KHCl2 (I4/mcm, No. 140) | HLE17 | mean electron effective mass: 0.52 electron masses
KSrRhF6 (P312, No. 149) | AM05 (remark: doubtful) | mean electron effective mass: 4.46 electron masses
LiZrPdIn (F-43m, No. 216) | r2SCAN | mean electron effective mass: 0.86 electron masses
Cs3RbTe2 (P-4m2) | HSE06 | mean electron effective mass: 0.33 electron masses
Ba2SrMgZn2Se6 (C2/m) | r2SCAN | mean electron effective mass: 0.42 electron masses
BiSbAlS4Cl (Cm, No. 8) | LDA | mean electron effective mass: 0.36 electron masses
Ag2SiS2Te (Imm2, No. 44) | LDA | mean electron effective mass: 0.12 electron masses
CaMgSF2 (P4mm, No. 99) | r2SCAN | mean electron effective mass: 0.45 electron masses
Mg3ZnSe4 (P-43m, No. 215) | r2SCAN | mean electron effective mass: 0.20 electron masses
Rb4Au4Se3S (Imm2) | r2SCAN | mean electron effective mass: 0.40 electron masses
YAgSe2 (C2, No. 5) | EV93 | mean electron effective mass: 0.52 electron masses
Sr3PBr3 (Pm-3m, No. 221) | GLLB-SC | mean electron effective mass: 0.47 electron masses
Ba2Ga4Se3STe4 (Pm, No. 6) | r2SCAN | mean electron effective mass: 0.36 electron masses
Ag2CdSiTe4 (I-42m, No. 121) | PBEsol (remark: doubtful: the gap is so narrow that the bands may be inverted) | mean electron effective mass: 0.04 electron masses
Cs2KMoBrF5 (I4mm, No. 107) | r2SCAN (remark: doubtful) | mean electron effective mass: 4.54 electron masses
NaAlTe2 (P-4m2, No. 115) | PBEsol | mean electron effective mass: 0.18 electron masses